DFT results

Q: What does r2SCAN+rVV10 give for Ca2GeBr6 (space group P-31m, no. 162)?
A: The mean Bader basin volume (Ca) is 13.6 Å³, the mean Bader basin volume (Ge) is 17.8 Å³ and the mean Bader basin volume (Br) is 39.0 Å³.

Q: What does HSE give for MnGe2Br6 (space group C2/m, no. 12)?
A: The sizes of the largest moments within atomic spheres (Mn) is 4.56 μB.

Q: What does r²SCAN give for Sm2Fe3Si5 (space group P4/mnc, no. 128)?
A: The largest spin moment within a sphere without 4f moments is 1.06 μB and the best other order less best altermagnet is -1.6 meV per magnetic atom.

Q: What does r²SCAN give for Ti2Co2Ag (space group P4/mbm)?
A: The absorption of a small sphere in water (400 to 700 nm) is 10 μm²/μm³ and the absorption of a small sphere in water (700 to 1350 nm) is 4.7 μm²/μm³.